DFT results

double perovskite NaLaMgWO₆ in C2/m, #12, conduction electrons | r²SCAN + SOC | (PF/τ)_max (300 K) 6.6 ×10¹⁰ W/(m K² s) | (PF/τ)_max (600 K) 12 ×10¹⁰ W/(m K² s) | (PF/τ)_max (900 K) 16 ×10¹⁰ W/(m K² s)
CsGa₃(SeO₃)₂F₆ in P6₃mc, #186, T = 600 K | DFT-r2SCAN | upper cut-off frequency enclosing 50% of the integrated spectral thermal conductivity κ(ω) for 100 nm grains 43 1/cm | upper cut-off frequency enclosing 90% of the integrated spectral thermal conductivity κ(ω) for 100 nm grains 279 1/cm
Al₃BN₄ in Cm, #8, conduction electrons | HSE06 + SOC | Seebeck coefficient α for a doping density of 1e+18/cm³ at 600 K -554 uV/K | Seebeck coefficient α for a doping density of 1e+19/cm³ at 600 K -360 uV/K | Seebeck coefficient α for a doping density of 1e+20/cm³ at 600 K -193 uV/K | Seebeck coefficient α for a doping density of 1e+21/cm³ at 600 K -81 uV/K
AuSc3O6 in P-1, at 600 K | DFT-r2SCAN | 50% thermal conductivity accumulation frequency 72 1/cm | 90% thermal conductivity accumulation frequency 336 1/cm
BaMo₂O₅(SeO₃)₂ in Cmc2₁, #36 | DFT-r2SCAN | first-neighbor distance r(Se–O) 1.70 Å | first-neighbor distance r(Mo–O) 1.71 Å | first-neighbor distance r(Ba–O) 2.73 Å
La₄O₄S₃ in Amm2, #38 | DFT-r2SCAN (remark: signs depend on the cell's orientation) | piezoelectric coefficient d15 30.0 pC/N | piezoelectric coefficient d24 -2.6 pC/N | piezoelectric coefficient d31 0.7 pC/N | piezoelectric coefficient d32 -0.7 pC/N | piezoelectric coefficient d33 0.0 pC/N
karrooite (MgTi₂O₅) in Cmcm, #63, conduction electrons | HSE06 + SOC | Seebeck coefficient α for a doping density of 1e+18/cm³ at 600 K -730 uV/K | Seebeck coefficient α for a doping density of 1e+19/cm³ at 600 K -532 uV/K | Seebeck coefficient α for a doping density of 1e+20/cm³ at 600 K -334 uV/K | Seebeck coefficient α for a doping density of 1e+21/cm³ at 600 K -141 uV/K
Pd₂Sb in Cmc2₁, #36, free holes | r²SCAN + SOC (remark: The undoped crystal's own electrons and holes change the coefficient by 10 μV/K or more up to 10²¹ per cm³ at 300 K, up to 10²¹ at 600 K and up to 10²¹ at 900 K, and the second set's often at heavier doping and lower temperature too. Those values, of which some even have their sign reversed, hang on the overlap, and on giving electrons and holes the same relaxation time. HSE06 gives these bands no gap) | Seebeck coefficient α for a doping density of 1e+18/cm³ at 300 K -2 uV/K | Seebeck coefficient α for a doping density of 1e+19/cm³ at 300 K -2 uV/K | Seebeck coefficient α for a doping density of 1e+20/cm³ at 300 K -2 uV/K | Seebeck coefficient α for a doping density of 1e+21/cm³ at 300 K 0 uV/K
BaCaSn in P63mc | DFT-r2SCAN (remark: has imaginary modes) | softest phonon mode frequency (negative if unstable) -41 1/cm
RbZn₄As₃ in P4/mmm, #123 | DFT-r2SCAN | mean phonon frequency 123 1/cm | Debye temperature θD from the average phonon frequency 235 K | largest phonon band gap 11 1/cm | vibrational energy at 0 K 22.8 meV per atom | constant-volume specific heat (Cv, 298 K) 0.337 kJ/(kg K)
C₆H₈MnN₁₀O₂ in Aea2, #41 | r²SCAN+rVV10 | average on-site IFC (Mn) 133 N/m | average on-site IFC (C) 868 N/m | average on-site IFC (O) 444 N/m | average on-site IFC (N) 641 N/m | average on-site IFC (H) 234 N/m
γ-MnO₂ in C2/m, #12, T = 300 K | r²SCAN+U | 100 × F_cubic/F_harmonic at classical thermal displacements 12 | four-phonon scattering as a percentage of all scattering of heat-carrying phonons 3 | tunnelling contribution as a percentage of thermal conductivity 0.00